Simulation summary

With SCAN, we obtain for Ti3NbSi4 in Pmmm, orthorhombic a mean density of states in a window of roughly ±0.2 eV centred on E_F of 0.544 states/eV per atom.